First-principles data

DFT-HSE06 predicts that ScCuCoGa (space group #216) has a Poisson's ratio νH in the Hill approximation of 0.368, a polycrystalline longitudinal sound velocity of 5.088 km/s, a vt (polycrystal) of 2.324 km/s and a Debye temperature derived from elastic moduli of 324.5 K.
DFT-HSE06 predicts that LiMgBN2 (space group I-4m2) has a theoretical energy band gap of 3.8 eV.
DFT-r2SCAN predicts that rhombohedral perovskite BiAlO3 (+0.8% isotropic strain within the (11-20) plane) has an ε(0) of 43. Experiment gives unstrained BiAlO3 (rhombohedral, R3c) a static permittivity of 94.2 (ceramic, 298 K).
DFT-r2SCAN gives CdPbF6 (space group R-3) (remark: doubtful: two programs disagree under PBEsol) an E_f of -2.2 eV per atom.
SevenNet-l3i5 (machine-learned potential) gives TiIr7 (space group #225) a cell volume per atom of 14 A^3/atom.
DFT-PBEsol gives SrCa2Ga (space group #123) a C33 of 35.50 GPa, a C44 of 14.24 GPa, an orientationally averaged unscreened plasma frequency of 3.670 eV, an in-plane Drude plasma frequency of 3.567 eV, a c-axis unscreened plasma energy of 3.866 eV and a product of resistivity and electron mean free path, averaged over directions of 16.91 10⁻¹⁶ Ω m².
DFT-PBEsol predicts that Y3Ni2Cu (space group #123) has a cell volume per atom of 19 A^3/atom.
DFT (LDA) predicts that MnSiO3 (space group #51) (using the CuSiO3 cell parameters) has a total magnetic moment per atom of 1.0 Bohr magnetons per atom.
GW (G0W0@r2SCAN) gives Li2Ba2ZrS5 (space group #12) (-1% isotropic strain within the (001) plane) a theoretical energy band gap of 2.3 eV.
BEEF-vdW gives Ir3Ga2Al (space group #123) an E_f of -0.6 eV per atom.
r2SCAN+D3(BJ) gives vulcanite CuTe (space group Pmmn) an average electron speed at the Fermi level of 7.615 10⁵ m/s.
DFT-PBEsol gives ScGaO3 (space group #155) an ε(0) of 19.
optB88-vdW gives IrPt3Rh4 (space group #166) a DOS near EF (about ±0.2 eV) of 1.639 states/eV per atom.
DFT-r2SCAN predicts that Cs2ScAlTe4 (space group C2) (+1% biaxial strain in the (001) plane) has a maximum first-shell bond length around tellurium of 2.774 Å and a strain component in the direction normal to (001) of -0.345 %.
DD-RSH-CAM predicts that GaAl2P2Sb (space group #44) (using the GaAl2P2As cell parameters) has a theoretical energy band gap of 1.4 eV.
DFT-PBEsol predicts that NaLi2Sb (space group #160) has a G_Hill of 14.00 GPa, a polycrystalline Young's modulus (Hill) of 33.46 GPa, a C11 of 65.96 GPa, a C12 of 11.33 GPa and a C13 of 2.11 GPa.
SCAN predicts that MgCd3Zn2Se6 (space group P3m1) has an electron effective mass m* of 0.12 m₀.
PET-OMAD-S (machine-learned potential) gives NbMoRuC (space group P-6m2) (remark: without LO-TO splitting) a highest Γ-point phonon frequency of 671 cm-1.
DFT (LDA) predicts that AgCd2InS4 (space group #121) (at p = 6 GPa) has a cell volume per atom of 22 A^3/atom.
DFT-PBEsol gives Cs3H2F (space group #71) (+0.75% isotropic strain within the (001) plane) (remark: without LO-TO splitting) a highest Γ-point phonon frequency of 611 cm-1.
DFT-PBEsol gives Cd4SeTe3 (space group Cmmm) an E_f of -0.3 eV per atom.
PET-OMat-S (machine-learned potential) predicts that RbWF6 (space group #148) (remark: without LO-TO splitting) has a highest Γ-point phonon frequency of 651 cm-1.
DD-PBE0 gives LiRuF6 (space group P312) (+3% biaxial strain in the (11-20) plane) a maximum site-projected spin moment of 1.981 μ_B.
DFT-r2SCAN predicts that CdPb3S3Se (space group #160) (remark: without LO-TO splitting) has a highest Γ-point phonon frequency of 242 cm-1.
PET-OMat-S (machine-learned potential) predicts that Hf4W (space group I4/m) has a G_Hill of 30.65 GPa, a polycrystalline Young's modulus (Hill) of 83.24 GPa, a C11 of 125.9 GPa, a C12 of 82.98 GPa, a C13 of 77.49 GPa and a C33 of 154.9 GPa.
DFT-r2SCAN predicts that MgGaAlSeS2Te (space group #1) (remark: doubtful) has a mh* (harmonic average over directions) of 1.142 m₀.
MACE-MPA-0 (machine-learned potential) gives BaPt3Ag2 (space group #191) an E_f of -0.4 eV per atom.
DFT-r2SCAN gives Sc4TiVNi6 (space group #12) (at p = 5 GPa) a maximum first-shell bond length around titanium of 2.576 Å and a change in cell volume of -3.789 %.
DFT-HSE06 gives Rb2TiBr2Cl4 (space group I4/mmm) (remark: doubtful: it includes the strain energy of another functional's geometry) a mixing energy relative to Rb2TiBr6 and Rb2TiCl6 in the Fm-3m structure of 1.900 meV/atom.
DFT-r2SCAN predicts that ThSeF2 (space group #59) (remark: doubtful: two programs disagree under PBEsol) has an electron effective mass m* of 2.99 m₀.
PET-OMat-S (machine-learned potential) predicts that KTlS3 (space group #36) (shear strain of +2.25% between the [001] and [010] directions) has an energy difference ΔE with respect to the unstrained lattice of 0.315 meV/atom and a shearing stress (τ) of 0.160 GPa.
DFT-PBEsol predicts that CaLa2CrO6 (space group #148) has a theoretical energy band gap of 0.0 eV.